r²SCAN+rVV10 gives the reaction O-SiHCl(OH)* + H2O → O-SiH(OH)2* + HCl (co-reactant's ligand exchange; following O-H* + SiHCl3 → O-SiHCl2* + HCl and then O-SiHCl2* + H2O → O-SiHCl(OH)* + HCl; the grafted Si is bonded to one O of the surface) on α-cristobalite SiO2(101) with 4.9 single silanols per nm² (1.63 nm² cell) (remark: this method missed its lab check on barriers; a higher saddle may lie on the way) an E(TS) − E(adsorbed reactants) of 1.02 eV, a relative energy of the TS (separated reactants = 0) of 0.24 eV and an E(TS) − E(adsorbed products) of 0.69 eV.